First-principles data

| compound | symmetry | system | theory | remark | result |
|---|---|---|---|---|---|
| Au | Fm-3m | interstitial chlorine ($\mathrm{Cl_{i}}$) diffusion, under 1 bar each of HCl and H2, as if the solution stayed dilute and no compound formed | r²SCAN + harmonic transition-state theory | not checked against measurements; the small cell strains the interstitial, raising its energy; the small cell strains the saddle, raising its energy; the barrier differs much at the rougher settings that chose the path | common logarithm of the permeability coefficient in atoms per metre per second at 100 °C -40.2; common logarithm of the permeability coefficient in atoms per metre per second at 400 °C -14.2; common logarithm of the permeability coefficient in atoms per metre per second at 800 °C -2.1 |
| 4H-SiC | - | ruthenium dopant on a silicon site ($\mathrm{Ru_{Si}}$), on the hexagonal site of Si, net spin 1 μB at charge +1 and 0 μB at charge 0 | DD-r²SCAN | - | (+/0) thermodynamic transition level above the valence band edge 0.88 eV; (+/0) thermodynamic transition level below the conduction band edge 2.62 eV |
| fluorinated monoclinic HfO$_2$(-111) surface at a F coverage of 18.3 nm⁻² | - | reaction Hf* + 4 F* + 4 HBr(g) → Hf vacancy + HfBr4(g) + 4 HF(g) at a top Hf atom (originally bonded to 6 F; already out on the surface, 6.3 Å from its lattice site), in a rebuilt form of the surface, 1.31 nm² cell | HSE06-D3(BJ)//r²SCAN+rVV10 | r2SCAN+rVV10 missed its lab check on which materials etch; the surface has many rebuilt forms, and lower ones may exist; the surface is metastable, as it has a lower form | ΔE$_{overall}$ per atom removed 2.87 eV |
| aqueous conversion of [Ce(H2P2O7)(H2O)7]⁺ (capped square antiprismatic, doublet, ligand bound by 2 phosphoryl O, protonated at phosphoryl O ×2) to [Ce(H2P2O7)(H2O)7]⁺ (dodecahedral, doublet, ligand bound by 1 phosphoryl O, protonated at phosphoryl O ×2) | - | ligand, in any protonation state: pyrophosphate | LC-ωPBE-D3(BJ)/SMD//B3LYP-D4 with no outer waters | not checked against measurements | Gibbs energy change under standard-state conditions at 25 °C 7.8 kJ mol⁻¹ |
| bare Mo(110) substrate | - | ordered monolayer of the alcohol C8H18O (R-OH → RO* + ½ H2, R = octyl), 3.58 molecules per nm², 1 per cell | r²SCAN+rVV10 on rev-vdW-DF2 geometries | this kind of calculation missed its lab check; such changes were mostly too negative | work function change upon coating -1.73 eV |
| diamond-cubic Ge | Fd-3m | Cu on Ge's site, at the measured lattice, charge 0, spin 1/2, about Cs symmetry, nucleus: Ge with 4 Ge at 2.45 to 2.48 Å, 3.95 Å from the atom with the most spin, mean of 2 alike | PBEsol on HSE06 geometries | probably depends on the cell's size; sensitive to the k-mesh | atomic spin population (Voronoi partitioning) 0.013 electrons |
| vacant O site near the boundary between Al$_2$SiO$_5$ and GaN(0001) | - | 2.4 Å into the amorphous Al2SiO5 from interface 1, the Ga face, (0001), of GaN against Al2SiO5, total charge 0, reaction: Si-Si + H2 → Si-H + H-Si | r²SCAN+rVV10 | one path at one site in one model; the reactants have a lower arrangement; not checked against measurements | activation barrier in the forward direction 0.51 eV; total-energy change from initial to final state -1.96 eV |
| non-crystalline Ga-Zn oxide of metal composition Ga:Zn = 1:1 | - | 90 O atoms, defect-free, quenched sample 7 | r2SCAN meta-GGA | such values missed their lab check; a learned potential made the glass | all-site mean magnitude of C_Q (e²qQ/h) for ¹⁷O 4.07 MHz; mean abs(C_Q) of ¹⁷O (60 sites, O–metal CN = 3) 4.77 MHz; mean abs(C_Q) of ¹⁷O (30 sites, O–metal CN = 4) 2.68 MHz |